According to r2SCAN with semicore states, an O atom (bonded to 2 Ga and 1 Zn at 1.86 to 1.97 Å) in amorphous InGaZnO4 quenched at 270 K/ps (non-defective cell, melt-quench realization 4) (remark: such values missed their lab check; a learned potential made the glass) has a NQCC C_Q for ¹⁷O of 4.64 MHz.
At the HSE06 on r2SCAN geometries level, an O atom (bonded to 2 Ga and 1 Zn; 3.18 Å from the defect) at an O vacancy (charge 0; the missing O was bonded to 2 Ga and 2 Zn; nearest metals Ga at 1.4 Å, Ga at 1.6 Å, Zn at 2.3 Å, Zn at 2.8 Å and Zn at 2.9 Å) in amorphous gallium zinc oxide with an atomic Ga:Zn ratio of 1:1 (remark: such values missed their lab check; a learned potential made the glass) shows a NQCC C_Q for ¹⁷O of 5.15 MHz.
According to r²SCAN, an O atom (bonded to 3 Zn; to 1 Ga and 3 Zn without the defect; 3.46 Å from the defect) at an O vacancy (charge +2; the missing O was bonded to 1 In, 1 Ga and 1 Zn; nearest metals Zn at 2.4 Å, In at 2.9 Å, Ga at 3.2 Å, Ga at 3.3 Å and Ga at 3.4 Å) in amorphous InGaZnO_x (In/Ga/Zn molar ratio 1/3/2) (remark: such values missed their lab check; a learned potential made the glass; the sign means little, as η is near 1) has a NQCC C_Q for ¹⁷O of 2.89 MHz and an asymmetry parameter of the nuclear quadrupole interaction of 0.99.
According to HSE06 on r2SCAN geometries, an O atom (bonded to 3 In and 1 Ga at 2.05 to 2.42 Å) in amorphous InGaZnO_x (In/Ga/Zn molar ratio 4/1/1) (non-defective cell, melt-quench realization 3) (remark: such values missed their lab check; a learned potential made the glass) has a NQCC C_Q for ¹⁷O of -2.85 MHz.
At the LAK on r2SCAN geometries level, an O atom (bonded to 1 In, 1 Ga and 2 Zn; 3.40 Å from the defect) at an O vacancy (charge 0; the missing O was bonded to 1 In, 1 Ga and 1 Zn; nearest metals Ga at 1.5 Å, Zn at 1.6 Å, In at 2.2 Å, Zn at 3.3 Å and Zn at 3.4 Å) in amorphous InGaZnO_x (In/Ga/Zn molar ratio 2/1/2) (remark: such values missed their lab check; a learned potential made the glass) shows a NQCC C_Q for ¹⁷O of 1.61 MHz.
According to LAK on r2SCAN geometries, an O atom (bonded to 3 In at 2.02 to 2.11 Å) in amorphous InGaZnO_x (In/Ga/Zn molar ratio 2/1/1) (non-defective cell, melt-quench realization 7) (remark: such values missed their lab check; a learned potential made the glass) has a NQCC C_Q for ¹⁷O of 4.64 MHz.
According to LAK on r2SCAN geometries, an O atom (bonded to 2 In and 2 Zn; 2.96 Å from the defect) at interstitial H (charge -1; as H on metal; nearest metals Zn at 1.6 Å, Zn at 1.9 Å, In at 2.9 Å, Zn at 3.0 Å and Zn at 3.0 Å) in amorphous In-Zn oxide (In:Zn = 1:3) (remark: such values missed their lab check; a learned potential made the glass; usually not the lowest form at this charge) has a NQCC C_Q for ¹⁷O of -1.92 MHz.
According to LAK on r2SCAN geometries, an O atom (bonded to 1 Ga and 3 Zn; 3.55 Å from the defect) at interstitial H (charge +1; as a hydroxyl; nearest metals Zn at 2.5 Å, Zn at 2.6 Å, Zn at 2.6 Å, Zn at 2.9 Å and Zn at 3.0 Å) in amorphous InGaZnO_x (In/Ga/Zn molar ratio 1/1/2) (remark: such values missed their lab check; a learned potential made the glass; includes a lasting rearrangement of the glass) has a NQCC C_Q for ¹⁷O of -1.47 MHz.
At the LAK on r2SCAN geometries level, an O atom (of a hydroxyl; neighbours Ga at 2.05 Å (which has 5 O), Ga at 2.20 Å (4 O), In at 2.40 Å (7 O); H at 0.984 Å; 0.98 Å from the defect) at interstitial H (charge -1; as a hydroxyl; nearest metals Ga at 2.5 Å, Ga at 2.6 Å, Ga at 2.6 Å, Ga at 2.6 Å and In at 2.6 Å) in amorphous In-Ga-Zn oxide (In:Ga:Zn = 1:2:1) (remark: such values missed their lab check; a learned potential made the glass; metals trap two of the electrons, and in HSE06 such forms are almost never as stable as charge +1; the sign means little, as η is near 1) shows a NQCC C_Q for ¹⁷O of -4.81 MHz and an asymmetry parameter of the nuclear quadrupole interaction of 0.96.
At the HSE06 on r2SCAN geometries level, an O atom (bonded to 1 Ga and 2 Zn; 2.90 Å from the defect) at an O vacancy holding one H (charge -1; as H on metal; the missing O was bonded to 2 Ga and 1 Zn; nearest metals Ga at 1.6 Å, Ga at 1.7 Å, Zn at 2.1 Å, Zn at 2.6 Å and Zn at 3.5 Å) in amorphous Ga-Zn oxide (Ga:Zn = 1:2) (remark: such values missed their lab check; a learned potential made the glass; metals trap two of the electrons, and in HSE06 such forms are almost never as stable as charge +1) shows a NQCC C_Q for ¹⁷O of 4.76 MHz.
According to r²SCAN, an O atom (bonded to 3 In and 1 Ga; to 2 In and 1 Ga without the defect; 3.60 Å from the defect) at an O vacancy holding one H (charge -1; as H on metal; the missing O was bonded to 4 In; nearest metals Ga at 1.6 Å, In at 2.2 Å, In at 2.3 Å, In at 2.6 Å and In at 3.7 Å) in amorphous In-Ga oxide (In:Ga = 3:1) (remark: such values missed their lab check; a learned potential made the glass; it may ionize in a larger cell; metals trap two of the electrons, and in HSE06 such forms are almost never as stable as charge +1) has a NQCC C_Q for ¹⁷O of -2.31 MHz and an asymmetry parameter of the nuclear quadrupole interaction of 0.78.
At the r²SCAN level, an O atom (bonded to 1 In and 2 Ga; 3.10 Å from the defect) at an O vacancy holding one H (charge -1; as H on metal; the missing O was bonded to 3 In and 1 Ga; nearest metals In at 2.0 Å, Ga at 2.1 Å, In at 2.2 Å, In at 2.4 Å and Ga at 3.2 Å) in amorphous indium gallium oxide with an atomic In:Ga ratio of 1:1 (remark: such values missed their lab check; a learned potential made the glass; it may ionize in a larger cell; metals trap two of the electrons, and in HSE06 such forms are almost never as stable as charge +1) shows a NQCC C_Q for ¹⁷O of 5.73 MHz and an asymmetry parameter of the nuclear quadrupole interaction of 0.01.
At the LAK on r2SCAN geometries level, an O atom (bonded to 3 In; 3.67 Å from the defect) at interstitial H (charge -1; as a hydroxyl; nearest metals In at 2.5 Å, In at 2.5 Å, In at 2.6 Å, In at 2.8 Å and In at 2.8 Å) in amorphous In2O3 (remark: such values missed their lab check; a learned potential made the glass; it may ionize in a larger cell; metals trap two of the electrons, and in HSE06 such forms are almost never as stable as charge +1; includes a lasting rearrangement of the glass) shows a NQCC C_Q for ¹⁷O of 4.39 MHz.